optB88-vdW//r2SCAN+rVV10 run on Ru (0001), bare, reaction [C6H5N]H* + RuCp2 → [C6H5N]Ru(C5H5)* + CpH (RuCp2 = bis(cyclopentadienyl)ruthenium) at a full inhibitor layer of aniline (bound by aniline → C6H6N* + ½ H2; 1.9 per nm²), cell footprint 1.57 nm² (remark: not checked against measurements) finished: transition-state energy (relative to the separated reactants) = 1.57 eV, activation barrier (from the adsorbed state) = 2.54 eV, reaction energy (from the separated reactants to the adsorbed products) = 0.77 eV, reaction energy (from the separated reactants to the separated products) = -0.18 eV
DFT (r2SCAN) run on a-InGaZnO₄, Ga atom (bonded to 4 O; 3.67 Å from the defect) at interstitial H (charge -1; as H on metal; nearest metals Zn at 1.7 Å, Zn at 1.8 Å, Ga at 3.0 Å, Ga at 3.0 Å and Zn at 3.2 Å) (remark: not checked against measurements; a learned potential made the glass; usually not the lowest form at this charge; without the cell's charged background, about 0.2 eV higher per unit of positive charge; with the core hole its sign may differ) finished: initial-state Ga 1s binding-energy shift (relative to its element's mean in the defect-free film) = 0.06 eV, initial-state Ga 1s binding-energy shift (relative to the same atom without the defect) = -0.01 eV
scalar-relativistic PBE0 run on isolated neutral Ni–Pb atom pair, lowest-energy state found, with respect to the isolated atoms (remark: not checked against measurements) finished: interaction energy (0.35 Å apart) = 8084.1 eV, interaction energy (0.4 Å apart) = 5533.7 eV, interaction energy (0.45 Å apart) = 3915.4 eV, interaction energy (0.5 Å apart) = 2821.7 eV, interaction energy (0.6 Å apart) = 1493.3 eV, interaction energy (0.7 Å apart) = 831.2 eV
RPBE//rev-vdW-DF2 run on SiH₃N(CH₃)₂ adsorbed on the Si-precovered (2.6 nm⁻²), Ni/Si-terminated (111) surface of NiSi, 1.16 nm² of surface per periodic cell (remark: the same calculation in rev-vdW-DF2 missed its lab check on clean surfaces; an adsorbed state may be short-lived; it may split as it lands) finished: change in adsorption energy from the clean surface (positive if weaker) = 0.19 eV